{"formula": "Sc₂AlGaO₆", "sg": "R3, No. 146", "xc": "PBEsol", "energy of mixing from ScAlO3 and ScGaO3 in the R32 structure [meV/atom]": -2.568}